DFT results

According to LDA, cubic AgTlVF<sub>6</sub> (silver thallium vanadium fluoride) (space group F-43m) has a total magnetic moment per atom of 0.11 Bohr magnetons per atom.

According to r²SCAN, monoclinic FN<sub>2</sub>Rb<sub>2</sub> (space group C2/m) has an enthalpy of formation of -1.26 eV per atom.